crystal  space group  system  method  remark  in-plane (⟂ c) effective diffusion activation energy at 300 °C, Pd vacancy mechanism, including formation and migration terms [eV]  Q_eff (E_f + Em) for diffusion via Pd interstitials, ⊥ c, 300 °C [eV]
Pd2Si  #189  0.2 at.% excess Si  r²SCAN + dilute-defect thermodynamics  this method missed its lab check on diffusion in compounds; the crystal distorts easily, so it may depend on the cell  1.54  1.22